Computed values

crystal & space group & system & functional & mean nearest-neighbour (NN) distance of tellurium for a coordination number of 3 [Å] & mean nearest-neighbour (NN) distance of selenium for a coordination number of 3 [Å] \\
\hline
ScInTeSe & Pc & m/n superlattice, m = 2, n = 2 & GGA-PBEsol & 2.939 & 2.671 \\